Simulation summary

crystal & space group & case & method & remark & result \\
\hline
GaAs & F-43m & Ga vacancy at the Ga core of the 30° Shockley partial, Burgers vector 1/6⟨112⟩, line along ⟨110⟩, glide plane (111), core structure: glide set, with its core atoms paired along the line, one defect per 16.0 Å of line & DFT (r2SCAN) & this method missed its lab check in Si; includes the potential of a charged line, which depends on the cell & defect–dislocation interaction energy at E$_{F}$ = E$_{g}$/2 above the VBM, attraction counted as positive, charge -1 at the core and -2 in bulk 1.61 eV; segregation energy to the dislocation for charge state +1, sign chosen so that positive means attraction 2.21 eV; segregation energy to the dislocation for charge state -1, sign chosen so that positive means attraction 1.79 eV \\
OH-terminated α-cristobalite SiO$_{2}$(101) bearing 4.9 single Si–OH groups per square nanometer & - & C atom (in a molecule with no bond to the surface; bonded to 3 H and C; one of 2 alike) of intact adsorbed iPrOH, coverage 0.61 × 10¹⁴ cm⁻² & HSE06 ΔSCF on r2SCAN+rVV10 geometries & its lab check passed, but had no case like this & BE(C 1s) relative to E$_{vac}$ of the surface prior to adsorption (single-line experimental calibration) 290.73 eV \\
an isolated pair of neutral B and Fe atoms & - & lowest electronic state found, the interaction energy over the bare nuclei's repulsion & scalar-relativistic r2SCAN & not checked against measurements & screening function χ at an internuclear separation of 1.4 Å -0.00103; screening function χ at an internuclear separation of 1.5 Å -0.00185 \\
amorphous 5:1:6 indium-gallium-zinc oxide & - & O atom (bonded to 4 In; to 3 In without the defect; 3.47 Å from the defect) at an O vacancy holding one H (charge -1; as H on metal; the missing O was bonded to 2 In and 2 Zn; nearest metals Zn at 1.8 Å, In at 2.0 Å, Zn at 2.3 Å, In at 2.7 Å and In at 3.7 Å) & DFT (r2SCAN) & not checked against measurements; a learned potential made the glass; it may ionize in a larger cell; metals trap two of the electrons, and in HSE06 such forms are almost never as stable as charge +1; without the cell's charged background, about 0.2 eV higher per unit of positive charge; with the core hole its sign may differ & initial-state ΔBE(O 1s) vs. the O mean in the defect-free film -0.34 eV; O 1s binding energy shift without final-state effects, relative to the same atom in the absence of the defect -0.12 eV \\
non-crystalline In$_{2}$O$_{3}$ & - & In atom (with a share of the trapped electrons; neighbours O at 2.19, 2.21, 2.32, 2.36 and 2.38 Å; nearest metal In at 2.89 Å; 3.18 Å from the defect) at interstitial H (charge -1; as a hydroxyl; nearest metals In at 2.7 Å, In at 2.7 Å, In at 2.8 Å, In at 3.0 Å and In at 3.1 Å) & DFT (r2SCAN) & not checked against measurements; a learned potential made the glass; it may ionize in a larger cell; metals trap two of the electrons, and in HSE06 such forms are almost never as stable as charge +1; without the cell's charged background, about 0.2 eV higher per unit of positive charge; with the core hole its sign may differ & initial-state ΔBE(In 1s) vs. the In mean in the defect-free film 0.49 eV; In 1s binding energy shift without final-state effects, relative to the same atom in the absence of the defect 0.48 eV \\
reaction Ir(C2H4)2Cp(g) + 9 (CH3)2NNH2(g) → Ir(s) + 9 CH3NCH2(g) + 9 HCN(g) + 31/2 H2(g) & - & - & ωB97M-V with measured sublimation enthalpies & this method missed its lab check & ΔH$_{r}$ at 298 K 11.52 eV \\
amorphous In-Ga-Zn oxide (In:Ga:Zn = 1:3:6) & - & O atom (bonded to 1 In, 1 Ga and 1 Zn; 2.72 Å from the defect) at interstitial H (charge -1; as H on metal; nearest metals Ga at 1.6 Å, Zn at 2.0 Å, Zn at 2.1 Å, Zn at 3.2 Å and Zn at 3.3 Å) & LAK on r2SCAN geometries & such values missed their lab check; a learned potential made the glass; usually not the lowest form at this charge & oxygen-17 quadrupolar coupling C_Q 3.62 MHz \\
clean Cu(111) surface & - & reaction SiPh(OMe)3 → C9H13O3Si* + H* (by C-H scission; SiPh(OMe)3 = trimethoxy(phenyl)silane), supercell area 1.48 nm², p$_{gas}$ = 10 Pa & transition-state theory on rev-vdW-DF2//r2SCAN+rVV10 & this method missed its lab check on sticking probabilities & Arrhenius parameter E$_{a}$ for the rate constant from the adsorbed state at 250 °C 1.28 eV; log10 k$_{fwd}$ (k$_{fwd}$ in s⁻¹, adsorbed reactant) at 250 °C 0.7; log10(k_−1/s⁻¹) for the reverse step at 250 °C 6.7; log10 of the reaction probability at 250 °C -10.8 \\
gas-phase dissociative electron attachment e⁻ + SiF3(NHtBu) → SiF3⁻ + NHtBu & - & - & r2SCAN-D4//ωB97X-D3(BJ) & not checked against measurements & minimum energy thermochemically required for the reaction at 0 K 2.40 eV \\
low-density non-crystalline InGaZnO$_{4}$ (mass density 4.75 g/cm³) & - & O atom (neighbours Zn at 1.94 Å (which has 4 O), In at 2.04 Å (5 O), In at 2.20 Å (3 O); 3.68 Å from the defect) at an O vacancy holding one H (charge -1; as H on metal; the missing O was bonded to 2 In and 1 Ga; nearest metals Ga at 1.7 Å, In at 1.9 Å, Ga at 3.3 Å, Zn at 3.6 Å and In at 3.7 Å) & DFT (r2SCAN) & not checked against measurements; a learned potential made the glass; it may ionize in a larger cell; metals trap two of the electrons, and in HSE06 such forms are almost never as stable as charge +1; without the cell's charged background, about 0.2 eV higher per unit of positive charge; with the core hole its sign may differ & initial-state ΔBE(O 1s) vs. the O mean in the defect-free film -0.86 eV; O 1s binding energy shift without final-state effects, relative to the same atom in the absence of the defect -0.75 eV \\
bare monoclinic WO3(001) & - & ordered monolayer of the carboxylic acid C12H24O2 (R-COOH → RCOO* + H*, R = undecyl, H* on a surface anion), 1.84 molecules per nm², 1 per cell & rev-vdW-DF2 & this kind of calculation missed its lab check; such changes were mostly too negative; protons moved, so the layer isn't quite the equation's product & work function shift ΔΦ on coating (vacuum-level step, excluding band bending) -1.28 eV \\
amorphous Al2O3 with 7.2 OH per nm² & - & reaction [C2H3O2]* + Mo(cht)(CO)3 → [C2H3O2]Mo(cht)(CO)2* + CO (Mo(cht)(CO)3 = tricarbonyl(cycloheptatriene)molybdenum) at a full inhibitor layer of acetic acid (bound by AcOH + OH* → C2H3O2* + H2O; 5.4 per nm²), 1.11 nm² cell, gas at 10 Pa & transition-state theory on ωB97M-V//r2SCAN+rVV10 & not checked against measurements; an unconfirmed saddle; one patch of a glass that a learned potential made; the reference layer relaxed to a lower form; the slab has a lower form; with estimated vibrations & Arrhenius parameter E$_{a}$ for the rate constant from the adsorbed state at 250 °C 1.72 eV; log10 k$_{fwd}$ (k$_{fwd}$ in s⁻¹, adsorbed reactant) at 250 °C -3.2; log10(k_−1/s⁻¹) for the reverse step at 250 °C 6.3; log10 of the reaction probability at 250 °C -14.5 \\
Zr3Cu4Si2 & P-62m & r2SCAN structure & r2SCAN + Boltzmann transport with a constant mean free path & not checked against measurements & transverse ordinary magnetoresistance Δρ/ρ$_{0}$ (three-axis mean, B × mean free path = 100 T·nm) 2.5 %; transverse ordinary magnetoresistance Δρ/ρ$_{0}$ (three-axis mean, B × mean free path = 1000 T·nm) 76 %; orbital Δρ/ρ (B ∥ I, three-axis average, Bℓ = 100 T nm) 0.90 %; orbital Δρ/ρ (B ∥ I, three-axis average, Bℓ = 1000 T nm) 14 % \\
amorphous In-Ga-Zn oxide (In:Ga:Zn = 2:1:1) & - & O atom (neighbours Ga at 1.85 Å (which has 3 O), Ga at 1.87 Å (4 O), In at 2.45 Å (5 O); 2.32 Å from the defect) at an O vacancy holding one H (charge 0; as H on metal; the missing O was bonded to 3 In and 1 Ga; nearest metals In at 1.8 Å, In at 2.4 Å, Ga at 2.5 Å, In at 3.5 Å and In at 3.6 Å) & LAK on r2SCAN geometries & a learned potential made the glass; this form is never the stable one in HSE06 & s-projected atomic spin population (PAW sphere) 0.004 electrons; p-orbital spin population in the atom's PAW sphere 0.077 electrons \\
fcc Rh(111)–fcc Rh(111) contact with a bcc Ta(110) interlayer 4 monolayers thick & - & films in order from the bottom, supercell of 11/9/11 surface cells, strained ≤ 0.4% to match, close-packed rows of each film at 5° then 5° to those of the film below, no misorientation between the two leads & r2SCAN + Landauer transport & this method missed its lab check on sharp joins of pure metals; an idealized interface; it has moments that may be an artifact & resistance-area product 1.49 fΩ m²; average electron reflection coefficient 76.7 %; Landauer G/A 0.5133 ×10¹⁵ S/m² \\
the aqueous cleavage of the Si-N bond of Si(OH)3-NH2 (a cluster model of silicon nitride) by HCl & - & 3 further explicit waters, etchant at 1 mol/L, its parts already together, associative path & LC-ωPBE-D3(BJ)/SMD//B3LYP-D4 & this method missed its lab check & Gibbs energy change ΔG for forming the prereaction complex from the separated reactants at 25 °C -25.9 kJ mol⁻¹; relative Gibbs energy of TS1 (Si-Cl formation, 25 °C, separated reactants taken as zero) -0.1 kJ mol⁻¹; Gibbs free energy of the intermediate (adduct) relative to the separated reactants at 25 °C -11.3 kJ mol⁻¹; relative free energy of TS2 at 25 °C (Si-N cleavage, separated reactants taken as zero) 21.4 kJ mol⁻¹; ΔG(separated reactants → product complex) at 25 °C -9.8 kJ mol⁻¹ \\
amorphous SiO2 between TiN(001) electrodes with 1.7 more O per nm² & - & O atom (bonded to 2 Si at 1.62 to 1.71 Å with an angle of 96°; 2.5 Å from the defect's centre; 3.8 Å into the amorphous SiO2 from the electrode's outer plane) at interstitial H (2.0 Å into the amorphous SiO2 from the electrode's outer plane) in a stack & LAK ΔSCF on r2SCAN geometries & atoms' shifts narrowly missed their lab check; one small model of the interface; the shift's zero is unsure by a few tenths of an eV & O 1s core-level shift relative to the mean binding energy 3 to 5.5 Å from the metal in defect-free amorphous SiO$_{2}$ -1.27 eV \\
amorphous In-Ga-O with In:Ga = 1:2 & - & In atom (neighbours O at 2.14, 2.17, 2.18, 2.19, 2.24 and 2.32 Å; nearest metal Ga at 3.10 Å; 4.77 Å from the defect) at an O vacancy holding one H (charge 0; as H on metal; the missing O was bonded to 2 In and 1 Ga; nearest metals Ga at 1.6 Å, In at 2.2 Å, In at 2.7 Å, Ga at 3.1 Å and Ga at 3.4 Å) & DFT (r2SCAN) & a learned potential made the glass; this form is never the stable one in HSE06 & s-projected atomic spin population (PAW sphere) 0.003 electrons; p-orbital spin population in the atom's PAW sphere 0.002 electrons; net spin of d character in the atom's projector augmented-wave sphere 0.001 electrons \\
B-segregated Ru(0001)/TaN(0001) coincidence interface, with TaN in the WC prototype and N-terminated & - & 1 solute per 1.01 nm², 16:13 surface unit cell match, twist angle 13.9°, TaN strain 2.2% and 2.2% & RPBE & the same calculation in r2SCAN missed its lab check; an idealized interface, with no sites tried inside the TaN; the fracture surfaces are metastable & solute-induced change in the work of separation per solute atom in the Rice-Wang model, solute on the TaN side after fracture (negative = embrittling) -1.31 eV \\
H$_{2}$S on the Ru(0001) surface covered by one monolayer of H occupying fcc threefold hollows & - & molecularly adsorbed at 0.99 per nm² & vdW-DF2 & not checked against measurements & ΔE$_{ads}$ (negative means binding) -0.17 eV \\
Rh(Me-amd)(CO)2 adsorbed on Rh(111) & - & Me-amd: N,N'-dimethylacetamidinate & RPBE//rev-vdW-DF2 & the same calculation in rev-vdW-DF2 missed its lab check on binding energies & Gibbs adsorption energy within the harmonic approximation at 200 °C and 10 Pa 0.61 eV; Gibbs adsorption energy within the harmonic approximation at 300 °C and 10 Pa 0.95 eV; Gibbs adsorption energy within the harmonic approximation at 400 °C and 10 Pa 1.28 eV \\
a-Si$_{3}$N$_{4}$ with 4.3 NH$_{2}$/nm² and 4.3 NH/nm² & - & reaction N-H* + HfCp(NMe2)3 → N-Hf(C5H5)(NMe2)2* + HNMe2 (HfCp(NMe2)3 = (cyclopentadienyl)tris(dimethylamido)hafnium) at a full inhibitor layer of benzenethiol (bound by PhSH + NH2* → C6H5S* + NH3; 3.4 per nm²), 1.16 nm² supercell & HSE06-D3(BJ)//r2SCAN+rVV10 & not checked against measurements; from a constrained structure, not a true saddle; its edge-sharing tetrahedra may be unusually reactive; one patch of a glass that a learned potential made; the slab has a lower form & ΔE‡ relative to the separated reactants 6.47 eV; E$_{a}$ from the adsorbed state 7.25 eV; shift of the transition-state energy by the inhibitor, inhibited less uninhibited surface, each at its best site 7.07 eV \\
monoclinic (P21/c) ZrO2 with Al on 6.25% of the cation sites and compensating vacancies on 1.56% of the O sites & - & clamped to the polar phase's (001) plane at +1% biaxial strain, in its own lowest orientation, one quasi-random Zr30Al2O63 cell & DFT (PBEsol) & not checked against measurements & total energy relative to the ferroelectric orthorhombic (Pca2_1) film -44.6 meV per formula unit \\
scandium-doped ZrO$_{2}$, antipolar orthorhombic phase (Pbca), 6.25% of cation sites doped, 1.56% of oxygen sites vacant as compensation & - & Zr$_{30}$Sc$_{2}$O$_{63}$ SQS supercell, one configuration, matched to the polar phase's (111) plane at +1% biaxial strain, own lowest-energy orientation & DFT (r2SCAN) & not checked against measurements & pseudocubic lattice parameter, shortest axis 5.071 Å; intermediate pseudocubic lattice parameter 5.136 Å; longest pseudocubic axis 5.281 Å \\